First-principles data

Task: estimate the rev-vdW-DF2 result for MoH2Cp adsorbed on Mo(321).
Answer: shortest bond between an Mo atom of the adsorbate and an Mo atom of the surface 2.51 Å, minimum bond length from adsorbed-species carbon to surface molybdenum 2.24 Å, minimum bond length from adsorbed-species hydrogen to surface molybdenum 1.89 Å, longest molybdenum-carbon bond length in the adsorbate 2.49 Å, maximum C–C bond distance in the adsorbate 1.54 Å and longest molybdenum-hydrogen bond length in the adsorbate 1.95 Å